Calculated properties

* Si(CH3)2(N(C(CH3)(NCH3))(CH3))* on Ru(0001): rev-vdW-DF2 shortest interfacial N–Ru bond, adsorbate N to surface Ru 2.13 Å, shortest interfacial C–Ru bond, adsorbate C to surface Ru 2.25 Å, shortest interfacial Si–Ru bond, adsorbate Si to surface Ru 2.40 Å, d_max(C-N) within the adsorbate 1.48 Å, d(C–C) in the adsorbate 1.51 Å, d(N–Si) in the adsorbate 1.91 Å